Computed values

compound; system; functional; remark; result
rhombohedral LAO; defect pair of an O vacancy defect and substitutional Hf on the Al site (Vac_{O}–Hf_{Al}), charge +1, atom: Al with 5 O at 1.90 to 1.91 Å, 1.9 Å from the defect; PBEsol ΔSCF on r2SCAN geometries; such values missed their lab check, which had only other elements; change in aluminum 2p binding energy from its perfect-crystal value -0.21 eV
Al2O3/As-terminated In0.5Ga0.5As(001); "Al atom (bonded to 1 F at 1.74 Å, 4 O at 1.91 to 2.19 Å and 1 As at 2.66 Å; bonded to the added F; 1.2 Å into the amorphous Al2O3 from the interface) at an As dangling bond (backed by one Al, one Ga and one In) with added F (charge -1; spin moment 1 μB; 0.3 Å into the In0.5Ga0.5As from the interface) in a stack"; r2SCAN ΔSCF on HSE06 geometries; "atoms' shifts narrowly missed their lab check; one small model of the interface; the alloy is an ordered stand-in; the mean of any spin-split line; the passivant doesn't stay bonded at the defect; the defect has rebonded away from its first site; the frozen core made Al's shifts 12% off in test molecules"; Al 2p BE shift vs. the same atom without the defect -0.69 eV